First-principles data

With r²SCAN, we obtain for BaSrGeO4 (P212121) a G of 43.7 GPa, a Young's modulus of 111 GPa, a negative ratio of transverse to axial strain of 0.27, a D_calc of 5.47 g/cm3, a bulk modulus −V(∂P/∂V) of 79.3 GPa and a universal elastic anisotropy index of 0.16.
Calculations on BaMgAgZn2 (Imm2) with r²SCAN yield a G of 12.4 GPa, a Young's modulus of 33.7 GPa, a negative ratio of transverse to axial strain of 0.36, a D_calc of 5.49 g/cm3, a bulk modulus −V(∂P/∂V) of 41.4 GPa and a universal elastic anisotropy index of 1.1.
Calculations on InGa2MoO6 (C2/c) with r2SCAN+U yield a G of 63.1 GPa, a Young's modulus of 168 GPa, a negative ratio of transverse to axial strain of 0.34, a D_calc of 6.10 g/cm3, a bulk modulus −V(∂P/∂V) of 170 GPa and a universal elastic anisotropy index of 0.23.
With r2SCAN+rVV10, we obtain for La3IrS2 (I4/mmm) a G of 37.2 GPa, a Young's modulus of 96.5 GPa, a negative ratio of transverse to axial strain of 0.30, a D_calc of 7.19 g/cm3, a bulk modulus −V(∂P/∂V) of 78.5 GPa and a universal elastic anisotropy index of 0.76.
With r²SCAN, we obtain for V2W3Mo (C2/m) a G of 109 GPa, a Young's modulus of 287 GPa, a negative ratio of transverse to axial strain of 0.32, a D_calc of 13.9 g/cm3, a bulk modulus −V(∂P/∂V) of 269 GPa and a universal elastic anisotropy index of 0.31.
Calculations on NiRh5Pt4 (P4/mmm) with r²SCAN yield a G of 113 GPa, a Young's modulus of 296 GPa, a negative ratio of transverse to axial strain of 0.31, a D_calc of 15.9 g/cm3, a bulk modulus −V(∂P/∂V) of 256 GPa and a universal elastic anisotropy index of 0.32.
Measurements on AgBC4N4 (P-43m) find a density of 1.964 g/cm³ (cubic, X-ray density). With r²SCAN, we obtain for AgBC4N4 (P-43m) a G of 3.1 GPa, a Young's modulus of 9.0 GPa, a negative ratio of transverse to axial strain of 0.46, a D_calc of 1.95 g/cm3, a bulk modulus −V(∂P/∂V) of 36.5 GPa and a universal elastic anisotropy index of 1.7.
Calculations on CuN4O10 (P21/m) with r2SCAN+rVV10 yield a G of 14.1 GPa, a Young's modulus of 35.9 GPa, a negative ratio of transverse to axial strain of 0.27, a D_calc of 2.69 g/cm3, a bulk modulus −V(∂P/∂V) of 24.4 GPa and a universal elastic anisotropy index of 1.1.
With r2SCAN+U+rVV10, we obtain for WSe6ICl6 (P-1) a G of 7.8 GPa, a Young's modulus of 20.3 GPa, a negative ratio of transverse to axial strain of 0.30, a D_calc of 4.26 g/cm3, a bulk modulus −V(∂P/∂V) of 16.5 GPa and a universal elastic anisotropy index of 0.74.
With r²SCAN, we obtain for NdCoC2 (Cc) a G of 88.8 GPa, a Young's modulus of 227 GPa, a negative ratio of transverse to axial strain of 0.28, a D_calc of 7.31 g/cm3, a bulk modulus −V(∂P/∂V) of 168 GPa and a universal elastic anisotropy index of 0.22.
Calculations on Y2Rh2Sb (Immm) with r²SCAN yield a G of 35.2 GPa, a Young's modulus of 96.1 GPa, a negative ratio of transverse to axial strain of 0.36, a D_calc of 7.95 g/cm3, a bulk modulus −V(∂P/∂V) of 117 GPa and a universal elastic anisotropy index of 1.9.
With r²SCAN, we obtain for V4CrAl (C2/m) a G of 77.3 GPa, a Young's modulus of 191 GPa, a negative ratio of transverse to axial strain of 0.23, a D_calc of 5.74 g/cm3, a bulk modulus −V(∂P/∂V) of 119 GPa and a universal elastic anisotropy index of 0.22.
Calculations on SrAg2Ge2 (I4/mmm) with r²SCAN yield a G of 35.6 GPa, a Young's modulus of 91.1 GPa, a negative ratio of transverse to axial strain of 0.28, a D_calc of 6.93 g/cm3, a bulk modulus −V(∂P/∂V) of 68.6 GPa and a universal elastic anisotropy index of 0.33.
With r2SCAN+U, we obtain for YCrMoO6 (P-31c) a G of 71.8 GPa, a Young's modulus of 188 GPa, a negative ratio of transverse to axial strain of 0.31, a D_calc of 5.08 g/cm3, a bulk modulus −V(∂P/∂V) of 159 GPa and a universal elastic anisotropy index of 0.48.
With r2SCAN+rVV10, we obtain for Ag3(CO3)2 (P-1) a G of 13.3 GPa, a Young's modulus of 36.2 GPa, a negative ratio of transverse to axial strain of 0.37, a D_calc of 5.32 g/cm3, a bulk modulus −V(∂P/∂V) of 32.5 GPa and a universal elastic anisotropy index of 9.2.
Calculations on Y4Mg5Ag (C2/m) with r²SCAN yield a G of 25.2 GPa, a Young's modulus of 64.0 GPa, a negative ratio of transverse to axial strain of 0.27, a D_calc of 3.76 g/cm3, a bulk modulus −V(∂P/∂V) of 46.3 GPa and a universal elastic anisotropy index of 2.1.
Calculations on C4H11ClSi (Pna21) with r2SCAN+rVV10 yield a G of 3.6 GPa, a Young's modulus of 9.4 GPa, a negative ratio of transverse to axial strain of 0.31, a D_calc of 1.18 g/cm3, a bulk modulus −V(∂P/∂V) of 8.1 GPa and a universal elastic anisotropy index of 0.37.
Calculations on C32H32N2O2 (P-1) with r2SCAN+rVV10 yield a G of 5.5 GPa, a Young's modulus of 14.5 GPa, a negative ratio of transverse to axial strain of 0.33, a D_calc of 1.30 g/cm3, a bulk modulus −V(∂P/∂V) of 10.9 GPa and a universal elastic anisotropy index of 22.
With r2SCAN+rVV10, we obtain for Sr5Sb3O (I4/mcm) a G of 28.2 GPa, a Young's modulus of 67.7 GPa, a negative ratio of transverse to axial strain of 0.20, a D_calc of 4.77 g/cm3, a bulk modulus −V(∂P/∂V) of 37.8 GPa and a universal elastic anisotropy index of 0.21.
Calculations on Ag2PO3F (C2/c) with r²SCAN yield a G of 9.7 GPa, a Young's modulus of 27.5 GPa, a negative ratio of transverse to axial strain of 0.42, a D_calc of 5.54 g/cm3, a bulk modulus −V(∂P/∂V) of 53.9 GPa and a universal elastic anisotropy index of 1.1.
Calculations on Ca2LaPt2 (P21/m) with r²SCAN yield a G of 20.6 GPa, a Young's modulus of 54.8 GPa, a negative ratio of transverse to axial strain of 0.33, a D_calc of 7.26 g/cm3, a bulk modulus −V(∂P/∂V) of 53.5 GPa and a universal elastic anisotropy index of 0.50.
Calculations on Mn(SO4)F (P-1) with r2SCAN+U yield a G of 30.0 GPa, a Young's modulus of 75.4 GPa, a negative ratio of transverse to axial strain of 0.26, a D_calc of 3.29 g/cm3, a bulk modulus −V(∂P/∂V) of 47.8 GPa and a universal elastic anisotropy index of 2.4.
Calculations on CaMnZnP (P4/nmm) with r²SCAN yield a G of 23.0 GPa, a Young's modulus of 59.8 GPa, a negative ratio of transverse to axial strain of 0.30, a D_calc of 3.96 g/cm3, a bulk modulus −V(∂P/∂V) of 49.4 GPa and a universal elastic anisotropy index of 0.92.
Calculations on C4H11GaN2S2 (P21/c) with r2SCAN+rVV10 yield a G of 8.3 GPa, a Young's modulus of 22.0 GPa, a negative ratio of transverse to axial strain of 0.32, a D_calc of 1.89 g/cm3, a bulk modulus −V(∂P/∂V) of 20.0 GPa and a universal elastic anisotropy index of 1.0.
Calculations on Mg2InSn2 (P4/mbm) with r²SCAN yield a G of 10.7 GPa, a Young's modulus of 29.8 GPa, a negative ratio of transverse to axial strain of 0.39, a D_calc of 5.36 g/cm3, a bulk modulus −V(∂P/∂V) of 45.9 GPa and a universal elastic anisotropy index of 9.6.
With r2SCAN+U, we obtain for Mn3Cr3W2O16 (P1) a G of 69.7 GPa, a Young's modulus of 177 GPa, a negative ratio of transverse to axial strain of 0.27, a D_calc of 5.83 g/cm3, a bulk modulus −V(∂P/∂V) of 126 GPa and a universal elastic anisotropy index of 0.14.
With r²SCAN, we obtain for ZrNbPd (P4/nmm) a G of 50.6 GPa, a Young's modulus of 136 GPa, a negative ratio of transverse to axial strain of 0.34, a D_calc of 8.72 g/cm3, a bulk modulus −V(∂P/∂V) of 145 GPa and a universal elastic anisotropy index of 0.41.
Calculations on La2Ni3Si (Fmmm) with r²SCAN yield a G of 20.3 GPa, a Young's modulus of 56.8 GPa, a negative ratio of transverse to axial strain of 0.40, a D_calc of 6.74 g/cm3, a bulk modulus −V(∂P/∂V) of 91.9 GPa and a universal elastic anisotropy index of 1.2.
With r²SCAN, we obtain for CsSbO2 (C2/c) a G of 12.6 GPa, a Young's modulus of 32.3 GPa, a negative ratio of transverse to axial strain of 0.28, a D_calc of 4.94 g/cm3, a bulk modulus −V(∂P/∂V) of 19.6 GPa and a universal elastic anisotropy index of 3.6.
With r²SCAN, we obtain for perovskite potassium copper trifluoride (I4/mcm) a G of 31.3 GPa, a Young's modulus of 80.6 GPa, a negative ratio of transverse to axial strain of 0.29, a D_calc of 4.00 g/cm3, a bulk modulus −V(∂P/∂V) of 60.1 GPa and a universal elastic anisotropy index of 0.23.
Calculations on C10H12Cu2N10O2 (P21/c) with r2SCAN+rVV10 yield a G of 7.9 GPa, a Young's modulus of 20.7 GPa, a negative ratio of transverse to axial strain of 0.30, a D_calc of 2.04 g/cm3, a bulk modulus −V(∂P/∂V) of 15.9 GPa and a universal elastic anisotropy index of 3.0.
Calculations on Co3Pt (I4/mmm) with r²SCAN yield a G of 84.8 GPa, a Young's modulus of 224 GPa, a negative ratio of transverse to axial strain of 0.32, a D_calc of 12.7 g/cm3, a bulk modulus −V(∂P/∂V) of 209 GPa and a universal elastic anisotropy index of 2.1.